With PET-OMat-S (machine-learned potential), we obtain for Hf1 N2 V1 in P$\bar{6}$, hexagonal a C$_{44}$ of 125.5 GPa, a Hill-averaged Poisson ratio of 0.283, a polycrystalline longitudinal sound velocity of 6.522 km s⁻¹, a S-wave velocity of the polycrystalline material of 3.588 km s⁻¹ and a Debye temperature Θ$_{D}$ from the average sound velocity of 535.5 K.
With PET-OMat-S (machine-learned potential), we obtain for TaTiN2 in P-6 a C$_{44}$ of 149.9 GPa.